Calculated properties

HSE06 on r2SCAN geometries run on In-Ga-Zn oxide (amorphous, 2:2:1 metal atomic ratio), O atom (bonded to 3 In; 2.62 Å from the defect) at interstitial H (charge -1; as H on metal; nearest metals In at 1.9 Å, In at 1.9 Å, Zn at 3.0 Å, Ga at 3.3 Å and In at 3.4 Å) (remark: such values missed their lab check; a learned potential made the glass; usually not the lowest form at this charge) finished: nuclear quadrupole coupling constant C_Q of ¹⁷O = 5.12 MHz
PBE0-D3(BJ) run on gaseous BiMe2F finished: μ = 3.34 D, HOMO energy level = -7.18 eV, theoretical E_gap (HOMO-LUMO) = 6.03 eV, zero-point correction = 191.7 kJ mol⁻¹, entropy at 298 K and standard pressure = 362 J/(mol K), harmonic frequency of the mode with the highest IR intensity = 539 cm⁻¹